Simulation summary

Cs2TeCl4I2 [I4/mmm] by optPBE-vdW (remark: doubtful: it includes the strain energy of another functional's geometry) -> E_form -1.41 eV atom⁻¹
Ba3CaTe4 [Cmmm], Sb substituting for Te (next to 5 Ba and 1 Ca), 1 in 16 by GGA-PBEsol -> energy of substitution 2.46 eV
Ca4Ni [R-3m], Cu-for-Ni substitution, on 1 of 7 sublattice sites by r2SCAN+rVV10 -> energy of substitution 0.00 eV
Ti2Ni2Al [P4/mbm], Ag-for-Ni substitution, on 1 of 12 sublattice sites by BEEF-vdW (remark: doubtful: it includes the strain energy of another functional's geometry) -> energy of substitution 1.63 eV
Ca6Si2O [P21/c] by r²SCAN -> unit cell dimension a 6.769 Å, cell length b 6.883 Å, cell parameter along the c axis 11.75 Å
(10-10)-oriented Zr3Rh2PdAl3 surface [P-62m], 12.3-Å-thick slab by r²SCAN -> density of electronic states g(E) within roughly 0.2 eV on either side of the Fermi level 0.673 states/eV per atom
Ca2Pt7GaSi3 [I-4m2], neutral vacant Pt site (site 2 of 4), calculated in a cell of 26 atoms by HSE -> density of electronic states g(E) within roughly 0.4 eV on either side of the Fermi level 0.213 states/eV per atom
VFe2Pt3 [P4/mmm] by GGA-PBEsol -> transverse elastic wave velocity in the polycrystal 2.864 km/s, Debye temperature from elastic wave velocities 398.9 K